Computed values

formula	space group	functional	bulk modulus [GPa]
PtFeCo6	Cmmm	r2SCAN	206